{"compound": "W(110) (clean surface)", "system": "surface W atom (bonded to 10 W, and to O of the adsorbate; 0.1 Å above the adsorbate-free surface's top heavy atom; one of 2 alike) beside intact adsorbed acetylacetone (enol), θ = 0.88 nm⁻²", "method": "r2SCAN+rVV10", "minimum W–W bond length [angstrom]": 2.72, "d_max(W–W) [angstrom]": 3.26, "distance from surface W to the bonded O atom of the adsorbate [angstrom]": 2.19}